Calculations on tetragonal NiAu5P [#123] with vdW-DF3-opt1 yield an atomic volume of 17 Å^3/atom.